Computed values

At the DD-RSH-CAM level, the N_O defect (site 3 of 4) in orthorhombic ordered Sn0.25Ge0.75O2 (Pmmm, #47) (substituted fraction x = 1/32) shows a theoretical maximum gap around the Fermi energy of 4.648 eV, a theoretical HOMO-LUMO energy gap ΔE_HL of 4.648 eV, a total spin magnetic moment of the cell of 1 μB and a maximum local spin moment of 0.733 μB.